DFT results

Calculations on an As dangling bond with one As, one Ga and one In back-bond near the Al2O3/As-terminated In0.5Ga0.5As(001) interface (1.4 Å into the In0.5Ga0.5As from interface 2, the lower As-terminated (001) face of In0.5Ga0.5As against Al2O3, total charge 0, reaction: among the atoms of As• + H2S, a step that forms As-S) with RPBE (remark: one path at one site in one model; the start was held apart, and is no minimum; not checked against measurements) yield an initial-state energy, EIS, with the lone neutral dangling bond and H2S in the gas phase as the energy zero of 0.86 eV.